Simulation summary

According to Meep, on r2SCAN, V₂O in P4₂/mnm, no. 136 has a WGP extinction ratio at 365 nm of 33.5 dB and a transmission of the wire grid at 365 nm of 66 %.

According to Meep, on r2SCAN with the gap of HSE06, LaSi₃O₂ in P3̄m1, no. 164 has a WGP extinction ratio at 365 nm of 17.3 dB and a transmission of the wire grid at 365 nm of 71 %.

At the Meep, on r2SCAN with the gap of HSE06 level, Li₃Cd₂SiAs in P4̄m2, no. 115 (gap: HSE06, wavelength: 365, period: 100, width: 30, height: 150) shows a WGP extinction ratio at 365 nm of 41.6 dB and a transmission of the wire grid at 365 nm of 62 %.

According to Meep, on r2SCAN+rVV10 with the gap of HSE06, Al₂BiSb in I4̄2d, no. 122 has a WGP extinction ratio at 365 nm of 37.3 dB and a transmission of the wire grid at 365 nm of 55 %.